amorphous SiO<sub>2</sub> with 4.1×10¹⁴ OH/cm², tetrakis(dimethylamido)hafnium adsorbed on a full inhibitor layer of dichlorodimethylsilane (bound by SiMe2Cl2 + H* → SiC2H6Cl* + HCl; 2.8 per nm²), 1.45 nm² cell, gas at 10 Pa
functional: transition-state theory on ωB97M-V//r2SCAN+rVV10
remark: not checked against measurements; one patch of a glass that a learned potential made; the slab has a lower form; with estimated vibrations
log10 of the equilibrium fractional coverage by the intact molecule at 250 °C, ignoring reactions: -8.8